Simulation summary

MgZrZn2 [P4/mmm] | HSE06 (remark: doubtful: it includes the strain energy of another functional's geometry) | enthalpy of formation: -0.19 eV atom⁻¹
trigonal Cu1 Sc1 Se2 [P-3m1] | r2SCAN | bulk modulus K: 80 GPa
ScPd5In4 [P4/mmm], neutral Pd vacancy (site 1 of 3), 40-atom cell, from the pure elements | PBEsol | formation enthalpy: 0.97 eV
monoclinic Pd1 Sb2 Ti5 [C2/c], substitutional vanadium impurity at the Ti site (6-fold site), 1 in every 20 substituted | r2SCAN | lattice parameter a: 11.65 angstrom | unit cell dimension b: 10.43 angstrom | lattice constant c: 5.191 angstrom | mean distance between the dopant and its 6 nearest neighbours: 2.651 angstrom | relative change in mean atomic volume: -0.728 %
tetragonal Mg1 Rh2 Zn2(1 0 0) [P4/mbm], 6.9 Å thick | LDA (remark: doubtful: it includes the strain energy of another functional's geometry) | E_surf: 1.91 J/m²
tetragonal Ag1 Fe1 I4 [I-4], neutral missing Ag atom, 30-atom supercell, referenced to the pure elements | r2SCAN (remark: not the ground state) | formation enthalpy: 1.13 eV
U3Si [I4/mcm], (101) surface, 7.3 Å film | PBEsol+SOC | calculated VBM–CBM gap: 0.00 eV [observed: bulk U3Si (I4/mcm): band gap 0 eV (metallic, no gap)]
orthorhombic TlI₃ (thallium(I) triiodide) [Pnma], (0 0 1) facet, 9.6 Å thick | HSE12s | calculated VBM–CBM gap: 2.71 eV
TaS2 [R-3m], Sb substituting for Ta, 1 in 8 | PET-MAD-S 1.6 (machine-learned potential) (remark: doubtful: it includes the strain energy of another functional's geometry) | ΔE_sub: 3.55 eV
orthorhombic C2 In1 V5 [Immm] | HSE06 | calculated VBM–CBM gap: 0.00 eV
triclinic Pd3 Pt1 Se3 Te5 [P1] | r2SCAN+D3(BJ) | density: 8.477 g cm⁻³ | average nearest-neighbor distance: 2.612 angstrom | lattice parameter a: 6.413 angstrom | unit cell dimension b: 6.414 angstrom | lattice constant c: 7.875 angstrom | mean nearest-neighbour (NN) distance of tellurium for a coordination number of 3: 2.674 angstrom
CdInAsS [R3m], (11-20) surface, 10.6 Å film | r2SCAN | E_surf: 0.50 J/m²
orthorhombic S1 Ti3 [Cmcm] | LDA (remark: doubtful: it includes the strain energy of another functional's geometry) | enthalpy of formation: -1.00 eV atom⁻¹
CaAuSb [P63mc], (10-10) surface, 16.1 Å film | r2SCAN | average nearest-neighbor distance: 2.828 angstrom | separation of the film's two opposite outermost atomic planes: 14.87 angstrom | separation of the closest pair of atoms: 2.659 angstrom
Pd8Al15Co [F-43m] | HSEsol | near-Fermi-level density of states (DOS, window half-width ≈ 0.4 eV): 0.338 states/eV per atom | electron spin polarization in an energy window around E_F: -0.50 % | maximum spin magnetic moment on a single atom: 2.124 Bohr magnetons
La3Au4Sn2 [C2/m], (010) surface, 9.4 Å film | r2SCAN+SOC | E_vac − E_F: 3.57 eV